Simulation summary

Compound	Case	Method	Remark	Result
H-terminated Si(100)-(2×1) (one H per dimer atom)	etch step (*Si)2(*SiH)Si(NH2) + H2O(g) → (*Si)2Si(NH2)(OH) + *SiH2 (H2O breaking the Si-Si dimer bond), 1.18 nm² cell	rev-vdW-DF2//r2SCAN+rVV10	not checked against measurements	initial-state adsorption energy E$_{ad}$ (negative for binding) -0.33 eV; reaction energy from separated reactants to product -0.90 eV
hydroxylated α-cristobalite SiO$_2$(101) with 4.9 single silanols per nm²	reaction O-H* + MgCp2 → O-Mg(C5H5)* + CpH (first ligand exchange), 1.63 nm² cell	HSE06-D3(BJ)//r2SCAN+rVV10	not checked against measurements	pre-reaction adsorption energy, negative when bound -0.92 eV; energy of the separated products relative to the separated reactants -0.42 eV; reaction energy for the lowest-energy site found, between separated reactants and separated products -0.87 eV; energy of the adsorbed products relative to the separated reactants, before desorption -1.06 eV; desorption energy of the gaseous product 0.64 eV